DFT results

[r2SCAN] rhodium metal (Rh) [Fm-3m], in compression along [111], other stresses relaxed (remark: run without spin, though a magnetic state lies lower at the highest stress; past the first instability in r2SCAN): E_strain at 12% compressive strain = 369.7 meV atom⁻¹, E_strain at 14% compressive strain = 506.7 meV atom⁻¹, E_strain at 15% compressive strain = 584.2 meV atom⁻¹, E_strain at 15.5% compressive strain = 620.3 meV atom⁻¹, E_strain at 16% compressive strain = 655.8 meV atom⁻¹, E_strain at 16.5% compressive strain = 693.3 meV atom⁻¹
[r2SCAN] Si [Fd-3m], in shear on (001) along [110], other stresses relaxed: E_strain at shear strain γ = 21% = 215.0 meV atom⁻¹, E_strain at shear strain γ = 24.5% = 284.5 meV atom⁻¹, E_strain at shear strain γ = 28% = 358.7 meV atom⁻¹, E_strain at shear strain γ = 29.8% = 396.0 meV atom⁻¹, E_strain at shear strain γ = 31.5% = 432.7 meV atom⁻¹
[r2SCAN] MoSi2 [I4/mmm], C11b structure, in compression along [100], other stresses relaxed (remark: past the first instability in r2SCAN): E_strain at 12% compressive strain = 261.6 meV atom⁻¹, E_strain at 14% compressive strain = 356.6 meV atom⁻¹, E_strain at 15.1% compressive strain = 414.3 meV atom⁻¹, E_strain at 16% compressive strain = 460.3 meV atom⁻¹, E_strain at 16.2% compressive strain = 462.4 meV atom⁻¹, E_strain at 16.5% compressive strain = 467.6 meV atom⁻¹
[r2SCAN] gallium nitride (GaN) [P63mc], ordered alloy with Al substituting for 1 of 2 Ga atoms, wurtzite structure, neutral GaAlN2 cell of symmetry P3m1, Al fills whole (0001) planes, in shear on (10-10) along [-12-10], other stresses relaxed: E_strain at shear strain γ = 21% = 164.2 meV atom⁻¹, E_strain at shear strain γ = 24.5% = 213.0 meV atom⁻¹, E_strain at shear strain γ = 28% = 262.6 meV atom⁻¹, E_strain at shear strain γ = 31.5% = 310.1 meV atom⁻¹
[r2SCAN] SiO2 [P3121], α-quartz structure, in compression along [0001], other stresses relaxed (remark: past the first instability in r2SCAN): E_strain at 24% compressive strain = 237.1 meV atom⁻¹
[r2SCAN] tantalum (Ta) [Im-3m], in uniaxial strain normal to (100), lateral lattice held: E_strain at tensile strain ε = 1.2% = 2.1 meV atom⁻¹, E_strain at tensile strain ε = 3% = 12.8 meV atom⁻¹, E_strain at tensile strain ε = 6% = 49.1 meV atom⁻¹, E_strain at tensile strain ε = 9% = 104.1 meV atom⁻¹, E_strain at tensile strain ε = 12% = 173.6 meV atom⁻¹, E_strain at tensile strain ε = 15% = 255.0 meV atom⁻¹
[r2SCAN] nickel monoaluminide (NiAl) [Pm-3m], in uniaxial strain normal to (100), lateral lattice held (remark: run without spin, though a magnetic state lies lower at the highest stress; past the first instability in r2SCAN): E_strain at tensile strain ε = 39% = 625.0 meV atom⁻¹, E_strain at tensile strain ε = 42% = 696.9 meV atom⁻¹, E_strain at tensile strain ε = 45% = 770.7 meV atom⁻¹, E_strain at tensile strain ε = 48% = 845.9 meV atom⁻¹, E_strain at tensile strain ε = 51% = 922.4 meV atom⁻¹, E_strain at tensile strain ε = 54% = 999.9 meV atom⁻¹
[r2SCAN] lithium niobate (LiNbO3) [R3c], LiNbO3-type structure, in tension along [0001], other stresses relaxed: E_strain at tensile strain ε = 1% = 0.6 meV atom⁻¹, E_strain at tensile strain ε = 2.5% = 4.1 meV atom⁻¹, E_strain at tensile strain ε = 5% = 16.2 meV atom⁻¹, E_strain at tensile strain ε = 7.5% = 35.5 meV atom⁻¹, E_strain at tensile strain ε = 10% = 61.4 meV atom⁻¹
[r2SCAN] BAs [F-43m], in tension along [100], other stresses relaxed: E_strain at tensile strain ε = 30% = 818.3 meV atom⁻¹, E_strain at tensile strain ε = 32.5% = 928.4 meV atom⁻¹, E_strain at tensile strain ε = 35% = 1038.0 meV atom⁻¹, E_strain at tensile strain ε = 37.5% = 1145.5 meV atom⁻¹
[r2SCAN] InP [F-43m], ordered alloy with Ga on 1 of 8 In sites, neutral In7GaP8 cell of symmetry F-43m, in shear on (111) along [11-2], other stresses relaxed: E_strain at shear strain γ = 1.4% = 0.4 meV atom⁻¹, E_strain at shear strain γ = 3.5% = 2.7 meV atom⁻¹, E_strain at shear strain γ = 7% = 10.2 meV atom⁻¹, E_strain at shear strain γ = 10.5% = 22.1 meV atom⁻¹, E_strain at shear strain γ = 14% = 37.7 meV atom⁻¹, E_strain at shear strain γ = 17.5% = 56.5 meV atom⁻¹
[r2SCAN+rVV10] C [P63/mmc], graphitic structure, in tension along [0001], other stresses relaxed: E_strain at tensile strain ε = 1% = 0.1 meV atom⁻¹, E_strain at tensile strain ε = 2.5% = 0.6 meV atom⁻¹, E_strain at tensile strain ε = 5% = 2.3 meV atom⁻¹, E_strain at tensile strain ε = 7.5% = 4.6 meV atom⁻¹, E_strain at tensile strain ε = 10% = 7.4 meV atom⁻¹, E_strain at tensile strain ε = 12.5% = 10.4 meV atom⁻¹
[r2SCAN] aluminum nitride (AlN) [P63mc], ordered alloy with Ge substituting for 1 of 8 Al atoms, wurtzite structure, neutral Al7GeN8 cell of symmetry P3m1, in shear on (10-10) along [-12-10], other stresses relaxed (remark: run without spin, though a magnetic state lies lower at the highest stress): E_strain at shear strain γ = 17.5% = 88.7 meV atom⁻¹, E_strain at shear strain γ = 21% = 126.6 meV atom⁻¹, E_strain at shear strain γ = 24.5% = 167.7 meV atom⁻¹, E_strain at shear strain γ = 28% = 209.5 meV atom⁻¹
[r2SCAN] cobalt disilicide (CoSi2) [Fm-3m], fluorite-type structure, in tension along [111], other stresses relaxed (remark: the structure may change to another form before the highest stress): E_strain at tensile strain ε = 22.5% = 277.9 meV atom⁻¹
[r2SCAN] germanium (Ge) [Fd-3m], in shear on (111) along [1-10], other stresses relaxed: E_strain at shear strain γ = 21% = 127.1 meV atom⁻¹, E_strain at shear strain γ = 24.5% = 163.7 meV atom⁻¹, E_strain at shear strain γ = 28% = 200.7 meV atom⁻¹, E_strain at shear strain γ = 31.5% = 236.6 meV atom⁻¹
[r2SCAN] silicon nitride (Si3N4) [P63/m], β-Si3N4-type structure, in tension along [2-1-13], other stresses relaxed: E_strain at tensile strain ε = 1% = 1.0 meV atom⁻¹, E_strain at tensile strain ε = 2.5% = 6.3 meV atom⁻¹, E_strain at tensile strain ε = 5% = 25.0 meV atom⁻¹, E_strain at tensile strain ε = 7.5% = 55.4 meV atom⁻¹, E_strain at tensile strain ε = 10% = 96.6 meV atom⁻¹, E_strain at tensile strain ε = 12.5% = 147.3 meV atom⁻¹
[r2SCAN] AlAs [F-43m], in tension along [100], other stresses relaxed: E_strain at tensile strain ε = 30% = 553.3 meV atom⁻¹, E_strain at tensile strain ε = 32.5% = 636.8 meV atom⁻¹, E_strain at tensile strain ε = 35% = 720.4 meV atom⁻¹, E_strain at tensile strain ε = 37.5% = 802.0 meV atom⁻¹